First-principles data

| crystal | symmetry | system | experiment | functional | calculated smallest direct gap [eV] |
|---|---|---|---|---|---|
| Ca4SSe3 | Cmmm, orthorhombic | biaxially strained by -2.4% in the (001) plane | - | AM05 | 1.854 |
| RbLiGeF6 | P312 | +1.2% shear strain between [0001] and [1-100] | - | PBEsol | 6.291 |
| InAl3AsSb3 | R3m | on the lattice of GaAl3AsSb3 | - | HSE06 | 0.487 |
| Zn3MoN4 | Pmn21 | -1% biaxial strain in the (001) plane | - | r²SCAN+SOC | 2.714 |
| SnPb5S4Se2 | P-3m1, trigonal | biaxially strained by +2.4% in the (11-20) plane | - | HSE06 | 0.731 |
| SrO | P63mc, hexagonal | - | SrO (NaCl structure, Fm-3m): smallest direct gap = 5.79 eV (2 K, at X) | CAM-B3LYP | 7.480 |
| BaScLiSSe2 | Cmcm | +2% biaxial strain in the (100) plane, other dimensions held | - | PBEsol | 1.443 |
| CsRbCaH4 | I4mm | - | - | PBE0 | 4.958 |